Computed values

[r2SCAN+rVV10] I-43d Y2C3(100) on I-4 Cu2ZnGeTe4(001) (remark: this method failed a lab check: work of separation): work of separation W_sep = 2.23 J m-2
[r2SCAN+rVV10] Cu(001)/Hf-terminated aluminium diboride-type HfB2(0001): work of separation W_sep = 4.18 J m-2, min(W_sep, 2γ_metal) = 4.04 J m-2, wetting angle θ = 0 °, vertical distance across the interface = 2.30 Å
[r2SCAN+rVV10] film of NiSb2(010) on 4H SiC(11-20) (remark: this method failed a lab check: work of separation): work of separation W_sep = 1.73 J m-2
[r2SCAN+rVV10] Nb(110)/matlockite-type LaOCl(001) (remark: this method failed a lab check: a work of adhesion's change between two substrates): work of separation W_sep = 0.71 J m-2, min(W_sep, 2γ_metal) = 0.71 J m-2, wetting angle θ = 136 °
[r2SCAN+rVV10] film of Pt(100) on TbAs(100): work of separation W_sep = 3.12 J m-2, minimum distance across the interface d_min = 2.42 Å, contact potential difference Φ(Pt) − Φ(TbAs) = 1.87 eV
[r2SCAN+rVV10] R-3 SbI3(01-12) on I-42d CuInSe2(101): work of separation W_sep = 0.26 J m-2, minimum distance across the interface d_min = 2.64 Å, interface dipole (ID) = -0.19 eV
[r2SCAN+rVV10] film of AlGa3N4(010) [wurtzite (11-20)] on rhombohedral Ga2O3(01-12): work of separation W_sep = 3.24 J m-2, minimum distance across the interface d_min = 1.82 Å, interface dipole (ID) = -0.38 eV
[r2SCAN+rVV10] film of Hf(0001) on MnAs(10-11): work of separation W_sep = 3.37 J m-2, minimum distance across the interface d_min = 2.56 Å, contact potential difference Φ(Hf) − Φ(MnAs) = -0.39 eV
[r2SCAN+rVV10] Ir(111)/Sr-terminated orthorhombic perovskite-type SrZrO3(101) (remark: this method failed a lab check: a work of adhesion's change between two substrates): work of separation W_sep = 1.04 J m-2, min(W_sep, 2γ_metal) = 1.04 J m-2, wetting angle θ = 130 °
[r2SCAN+rVV10] film of ScNbO4(010) on CuInSe2(101): work of separation W_sep = 0.51 J m-2, minimum distance across the interface d_min = 1.96 Å, interface dipole (ID) = -0.48 eV
[r2SCAN+rVV10] film of LuPd(100) on tetragonal GeO2(100) (remark: this method failed a lab check: work of separation): work of separation W_sep = 4.22 J m-2
[r2SCAN+rVV10] Pb(111)/fluorite-type CeO2(111) (remark: this method failed a lab check: a work of adhesion's change between two substrates): work of separation W_sep = 0.61 J m-2, min(W_sep, 2γ_metal) = 0.61 J m-2, wetting angle θ = 72 °
[r2SCAN+rVV10] Bi(0001) on HfC(001) (rock salt structure): work of separation W_sep = 0.65 J m-2, min(W_sep, 2γ_metal) = 0.62 J m-2, wetting angle θ = 0 °, vertical distance across the interface = 2.81 Å
[r2SCAN+rVV10] film of Ca2SiO4(100) on Cu2MgSiSe4(110): work of separation W_sep = 0.97 J m-2, minimum distance across the interface d_min = 2.11 Å, interface dipole (ID) = -2.87 eV
[r2SCAN+rVV10] film of TiTe2(0001) on CrI3(0001) (remark: this method failed a lab check: work of separation): work of separation W_sep = 0.23 J m-2
[r2SCAN+rVV10] film of WC(10-10) on TaC(100): work of separation W_sep = 2.45 J m-2, minimum distance across the interface d_min = 1.57 Å, contact potential difference Φ(WC) − Φ(TaC) = 1.86 eV
[r2SCAN+rVV10] film of LuMg(110) on MoO3(100) (remark: this method failed a lab check: work of separation): work of separation W_sep = 4.74 J m-2
[r2SCAN+rVV10] Pm-3m LiTl(100) on Fd-3m ZrMo2(100): work of separation W_sep = 2.84 J m-2, minimum distance across the interface d_min = 2.80 Å, contact potential difference Φ(LiTl) − Φ(ZrMo2) = 0.04 eV
[r2SCAN+rVV10] film of ThGe(100) on MgS(100) (remark: this method failed a lab check: work of separation): work of separation W_sep = 0.61 J m-2
[r2SCAN+rVV10] Ibam V6Si5(011) on I41/amd Sn(101): work of separation W_sep = 2.00 J m-2, minimum distance across the interface d_min = 2.60 Å, contact potential difference Φ(V6Si5) − Φ(Sn) = -0.20 eV
[r2SCAN+rVV10] film of Cr2AlC(0001) on TiW(111) [bcc (111)]: work of separation W_sep = 4.64 J m-2, minimum distance across the interface d_min = 2.47 Å, contact potential difference Φ(Cr2AlC) − Φ(TiW) = 1.15 eV
[r2SCAN+rVV10] Pa-3 CuS2(100) on Fm-3m PbS(100) (remark: this method failed a lab check: work of separation): work of separation W_sep = 0.53 J m-2
[r2SCAN+rVV10] film of Ge(100) on cubic CdSe(100): work of separation W_sep = 1.39 J m-2, minimum distance across the interface d_min = 2.37 Å, interface dipole (ID) = -1.06 eV
[r2SCAN+rVV10] film of Ir2P(100) on AlSb(100) (remark: this method failed a lab check: work of separation): work of separation W_sep = 3.96 J m-2